| compound | space group | system | method | remark | result | lab value |
|---|---|---|---|---|---|---|
| Ca2 Ga2 Se5 | P$\bar{3}$m1 | on the lattice of Ca2Al2Se5 | HSE06+D3 | - | average nearest-neighbor distance ⟨d$_{NN}$⟩ 2.538 Å; average distance from the Ga site to its 4 nearest neighbors 2.471 Å | - |
| In1 O4 Rb2 Tl1 | P2/m | - | r2SCAN+D4 | - | cell volume per atom 16 Å^3/atom | - |
| Mg5 N2 Sb2 Sr1 | I4/mmm | - | DFT (PBEsol) | doubtful: the gap is so narrow that the bands may be inverted | hole effective mass m$_{h}$* harmonically averaged over directions 0.090 m_0 | - |
| Ag2 Lu1 Y3 | P4/mmm | - | rev-vdW-DF2 | - | N(E) within ~0.2 eV of E$_{F}$ 0.994 states/eV per atom | - |
| Mg2SiO4 | Fd-3m | - | DFT (PBEsol) | - | Tr(κ$_{L}$)/3 at 300 K 32.27 W m⁻¹ K⁻¹; average lattice thermal conductivity of the isotopically pure crystal at 300 K 33.23 W m⁻¹ K⁻¹ | Mg2SiO4 (forsterite, Pnma): thermal conductivity = 3.3 W/(m K) (ceramic) |
| Au1 Ca1 Li1 | Imm2 | - | HSE06 hybrid DFT | - | lowest zone-center optical phonon frequency (negative if imaginary) 52.26 cm-1 | - |
| Ca1 O2 | C2/c | - | MACE-MPA-0 (machine-learned potential) | - | cell volume per atom 13 Å^3/atom | - |
| Sn2SiGe | Imm2 | - | DFT-LDA | - | heat of formation 0.1 eV atom⁻¹ | - |
| Au4 K4 S1 Se3 | Pm | - | r2SCAN meta-GGA | - | calculated density 5.164 g/cm3; average nearest-neighbor distance ⟨d$_{NN}$⟩ 2.670 Å; a-axis length 5.969 Å; unit-cell parameter b 6.273 Å; cell length c 10.42 Å; β angle of the conventional unit cell 90.43 ° | - |
| Pt5Zn3 | R-3m | - | r2SCAN+D3(BJ) | - | heat of formation -0.4 eV atom⁻¹ | - |
| CuAu-ordered CuInS$_{2}$ | - | - | r2SCAN meta-GGA | - | hole effective mass m$_{h}$* harmonically averaged over directions 0.235 m_0; arithmetic mean of the Voigt and Reuss shear moduli 27.39 GPa; isotropic Young's modulus in the Voigt–Reuss–Hill (VRH) scheme 73.13 GPa; relative energy E$_{rel}$ (reference: I$\bar{4}$2d structure) 1.13 meV atom⁻¹; polycrystalline Poisson's ratio ν (Hill average) 0.335 | CuInS2 (roquesite, I-42d): hole mass = 1.3 m_e (Hall effect) |
| BaTiIrIn | F-43m | - | PET-OMat-S (machine-learned potential) | - | cell volume per atom 22 Å^3/atom | - |
| Au1 Cu2 Mg1 | P4/mmm | - | r2SCAN meta-GGA | - | heat of formation -0.2 eV atom⁻¹ | - |
| Ge1 In2 Mg1 N4 | I$\bar{4}$2m | - | DFT (PBEsol) | - | electron effective mass 0.11 m_0 | - |
| Mo5 Ta1 V2 | I4/mmm | - | PET-OMat-S (machine-learned potential) | - | single-crystal elastic constant C44 59.52 GPa; polycrystalline Poisson's ratio ν (Hill average) 0.351; longitudinal sound speed in the polycrystalline material 5.650 km s⁻¹; polycrystalline shear wave velocity 2.707 km s⁻¹; Debye characteristic temperature from elastic data 363.8 K | - |
| Ca2SnGeS4 | P2/m | on the lattice of Ca2SnGeSe4 | B3LYP | without LO-TO splitting | top zone-centre optical mode 229 cm-1 | - |
| RbK2Cu3As2 | R-3m | - | DFT (PBEsol) | - | single-crystal elastic constant C33 49.33 GPa; single-crystal elastic constant C44 18.55 GPa; polycrystalline Poisson's ratio ν (Hill average) 0.274; longitudinal sound speed in the polycrystalline material 3.300 km s⁻¹; polycrystalline shear wave velocity 1.840 km s⁻¹; Debye characteristic temperature from elastic data 210.4 K | - |
| Al2 As4 In3 N1 | Cm | - | DFT (PBEsol) | - | cell volume per atom 23 Å^3/atom | - |
| F4 La2 Sr1 Te2 | I4/mmm | - | HISS | - | calculated minimum direct band gap 1.636 eV; hole effective mass m$_{h}$* harmonically averaged over directions 0.401 m_0; arithmetic mean of the Voigt and Reuss shear moduli 40.60 GPa; isotropic Young's modulus in the Voigt–Reuss–Hill (VRH) scheme 102.7 GPa; single-crystal elastic constant C11 127.8 GPa; single-crystal elastic constant C12 51.98 GPa | - |
| Ga4AlN4As | Imm2 | - | DFT (PBEsol) | - | cell volume per atom 13 Å^3/atom | - |
| Ni1 Si4 Ti1 | R$\bar{3}$m | +0.75% uniaxial strain along [11-20] | DFT-LDA | - | N(E) within ~0.2 eV of E$_{F}$ 0.361 states/eV per atom; strain energy per atom 0.436 meV atom⁻¹; tension-positive uniaxial stress 1.285 GPa | - |
| As1 Br1 Te1 | P3m1 | - | rVV10 | - | bulk modulus K 32 GPa | - |
| ZrCu5 | F-43m | - | HSE06 hybrid DFT | - | calculated band gap 0.0 eV | - |
| Al1 As1 In4 P4 | Imm2 | +1.5% biaxial strain in the (010) plane | HSE06 hybrid DFT | - | calculated band gap 1.4 eV | - |
| N3 Y2 Zr1 | P$\bar{3}$m1 | at 12 GPa | r2SCAN meta-GGA | - | calculated band gap 0.0 eV | - |
| Ge1 Pt1 Ti1 | P$\bar{6}$2m | - | HSE06 hybrid DFT | doubtful: it includes the strain energy of another functional's geometry | heat of formation -0.9 eV atom⁻¹ | - |
| Ba2 Mn2 O8 Sr1 | R$\bar{3}$m | -1.5% biaxial strain in the (0001) plane | PBEsol+SOC | - | largest atomic spin magnetic moment 1.561 μ_B; maximum absolute m$_{orb}$ over all atomic sites 0.033 μ_B | - |
| In3 P1 Se4 Zn1 | P1 | - | BEEF-vdW | - | electron effective mass 0.11 m_0 | - |
| Mn2 Nb1 Sc1 | P4/mmm | - | DFT (PBEsol) | - | longitudinal sound speed in the polycrystalline material 5.642 km s⁻¹; polycrystalline shear wave velocity 2.812 km s⁻¹; Debye characteristic temperature from elastic data 384.3 K | - |
| Pb1 S4 Sr3 | P4/mmm | - | r2SCAN meta-GGA | without LO-TO splitting | top zone-centre optical mode 244 cm-1 | - |
| Pt1 S6 Se2 Sn3 | P3m1 | +2.4% uniaxial strain along [11-20] | HSE12 | - | calculated minimum direct band gap 2.240 eV | - |
| Al3GaC2O2 | Fmm2 | -0.8% uniaxial strain along [010] | HSE06 hybrid DFT | - | calculated minimum direct band gap 2.291 eV; strain energy per atom 0.544 meV atom⁻¹; tension-positive uniaxial stress -1.912 GPa | - |